Computed values

[HSE] aluminum monotelluride (space group Fm-3m), [001] axis strained uniaxially by -1.5%: computed bandgap = 0.00 eV
[r²SCAN] BiCoS (space group Pmn2_1): density of states N(E) averaged over approximately E_F ± 0.2 eV = 0.284 states/eV per atom
[GGA-PBEsol] NaICl2 (space group P6_3/mmc): conduction-band effective mass = 0.56 mₑ
[GGA-PBEsol] Ti2TaCd (space group Fm-3m) (remark: without LO-TO splitting): maximum zone-center phonon frequency (no LO-TO splitting) = 230 cm⁻¹
[rVV10] In6S2Se2Te5 (space group C2/m) (remark: without LO-TO splitting): maximum zone-center phonon frequency (no LO-TO splitting) = 248 cm⁻¹
[HSE] MgAgAuY (space group F-43m): computed bandgap = 0.00 eV
[GGA-PBEsol] Sn2Zn2MgSe5 (space group R3m) (remark: without LO-TO splitting): maximum zone-center phonon frequency (no LO-TO splitting) = 254 cm⁻¹
[BEEF-vdW] CuHg4 (space group I4/mmm) (remark: doubtful: it relaxed to a cell whose proportions differ from the given one's by over 8%): computed bandgap = 0.00 eV